When non-crystalline As₁₅Se₈₅ (at.%) is calculated with r2SCAN+rVV10 (remark: a learned potential made the glass), the site-averaged As Born charge is 1.53 e and the site-averaged Se Born charge is -0.26 e.
When non-crystalline In₂O₃–Ga₂O₃–SnO₂ (74.3 mol% In₂O₃, 16.2 mol% Ga₂O₃, 9.5 mol% SnO₂) is calculated with r2SCAN+rVV10 (remark: a learned potential made the glass), the glass-limit thermal conductivity at 300 K from Cahill's formula is 0.90 W/m-K, the high-temperature minimum thermal conductivity (Cahill model) is 1.0 W/m-K, the longitudinal sound velocity vl is 5.00 km/s and the S-wave velocity is 2.47 km/s.